First-principles data

We ran HSE06 hybrid DFT on the carbon-oxygen pair (CB–ON) in c-BN (charge -1, spin 1/2, about Cs symmetry, nucleus: N with 3 B at 1.48 to 1.49 Å, 2.32 Å from the atom with the most spin) and found that its ¹⁴N principal hyperfine coupling constant (smallest in magnitude) is 27.3 MHz, its intermediate-magnitude principal value of the ¹⁴N hyperfine tensor is 27.3 MHz, its largest-magnitude principal value of the ¹⁴N hyperfine tensor is 41.0 MHz and its core spin-polarisation contribution to the ¹⁴N Fermi contact term is -3.88 MHz. We ran HSE06 hybrid DFT on an osmium atom occupying a gallium lattice site (OsGa) in α-GaN (charge 0, spin 1/2, about Cs symmetry, nucleus: N with 3 Ga at 1.93 to 1.96 Å and 1 Os at 1.98 Å, 1.98 Å from the atom with the most spin) and found that its ¹⁴N principal hyperfine coupling constant (smallest in magnitude) is -0.93 MHz, its intermediate-magnitude principal value of the ¹⁴N hyperfine tensor is -2.06 MHz, its largest-magnitude principal value of the ¹⁴N hyperfine tensor is 9.30 MHz and its core spin-polarisation contribution to the ¹⁴N Fermi contact term is -1.46 MHz. When a gold atom occupying an aluminum lattice site (AuAl) in wurtzite AlN (P63mc) (charge +1, spin 3/2, about C3v symmetry, nucleus: N with 4 Al at 1.89 to 1.93 Å, 3.07 Å from the atom with the most spin) is calculated with HSE06 hybrid DFT, the ¹⁴N principal hyperfine coupling constant (smallest in magnitude) is 0.79 MHz, the intermediate-magnitude principal value of the ¹⁴N hyperfine tensor is 0.79 MHz, the largest-magnitude principal value of the ¹⁴N hyperfine tensor is 2.18 MHz and the core spin-polarisation contribution to the ¹⁴N Fermi contact term is -0.57 MHz.